| Compound | System | Theory | Remark | ⁷¹Ga quadrupolar coupling constant C_Q [MHz] |
|---|---|---|---|---|
| amorphous InGaZnO4 | Ga atom (bonded to 5 O; 3.72 Å from the defect) at an O vacancy holding one H (charge +1; as H on metal; the missing O was bonded to 2 Ga and 1 Zn; nearest metals Ga at 1.8 Å, Zn at 2.0 Å, Ga at 2.8 Å, In at 2.9 Å and In at 3.4 Å) | LAK on r²SCAN geometries | such values missed their lab check; a learned potential made the glass; includes a lasting rearrangement of the glass | -13.2 |